r2SCAN run on amorphous InGaZnO4 (a-InGaZnO4), O atom (bonded to 2 In and 2 Zn; 3.02 Å from the defect) at an O vacancy holding two H (charge +2; as one H on metal and a hydroxyl; the missing O was bonded to 1 In, 1 Ga and 1 Zn; nearest metals Zn at 1.9 Å, Ga at 2.0 Å, In at 2.5 Å, Ga at 2.7 Å and Ga at 3.1 Å) (remark: such values missed their lab check; a learned potential made the glass; the sign means little, as η is near 1) finished: C_Q(¹⁷O) = -2.07 MHz, electric field gradient asymmetry parameter = 0.92